oxygen on Nb(110), after 1000 L of O2 at 400 K
functional: kinetic Monte Carlo on PET-MAD (a learned potential)
oxygen coverage: 0.96 ML

oxygen adlayer formed by 30 langmuirs of O₂ at 400 K on Ru(0001) strained by +2%
functional: kinetic Monte Carlo on BEEF-vdW (VASP)
oxygen coverage: 0.74 ML

chemisorbed oxygen on Ti(0001) dosed at 350 K with 1.32 L of O₂
functional: kinetic Monte Carlo on BEEF-vdW (VASP)
oxygen coverage: 0.30 ML

oxygen on Ni(111), after 106 L of O2 at 400 K
functional: kinetic Monte Carlo on r2SCAN (VASP, hop ceiling: 0.3)
oxygen coverage: 0.43 ML

chemisorbed oxygen on Mo(110) dosed at 450 K with 1 L of O₂
functional: kinetic Monte Carlo on the mean of r2SCAN and BEEF-vdW
oxygen coverage: 0.10 ML

chemisorbed oxygen on Ta(110) dosed at 400 K with 100 L of O₂
functional: kinetic Monte Carlo on the mean of r2SCAN and BEEF-vdW
remark: a saddle wasn't confirmed
oxygen coverage: 1 ML

oxygen on a monolayer of Pd on Pt(111), after 10 L of O2 at 450 K
functional: kinetic Monte Carlo on BEEF-vdW (VASP)
oxygen coverage: 0.00 ML

chemisorbed oxygen on Zr(0001) dosed at 300 K with 1000 L of O₂
functional: kinetic Monte Carlo on r2SCAN (VASP)
oxygen coverage: 1 ML

oxygen on Pt(111) at +2% strain, after 1000 L of O2 at 280 K
functional: kinetic Monte Carlo on r2SCAN (VASP)
oxygen coverage: 0.24 ML

oxygen on a monolayer of Ru on Re(0001), after 1000 L of O2 at 250 K
functional: kinetic Monte Carlo on BEEF-vdW (VASP)
oxygen coverage: 0.72 ML

O* on Pd_ML/Au(111) after O₂ exposure (300 L, T = 600 K)
functional: kinetic Monte Carlo on r2SCAN (VASP)
oxygen coverage: 0.24 ML

oxygen adlayer formed by 4.7 langmuirs of O₂ at 450 K on Rh(111) strained by -2%
functional: kinetic Monte Carlo on BEEF-vdW (VASP, hop ceiling: 3)
oxygen coverage: 0.34 ML

oxygen on a monolayer of Pt on Ir(111), after 1000 L of O2 at 450 K
functional: kinetic Monte Carlo on PET-MAD (a learned potential)
oxygen coverage: 0.43 ML